B2 FeCo
functional: r2SCAN, for its lowest face
surface energy γ: 2.67 J/m²
electron work function: 4.92 eV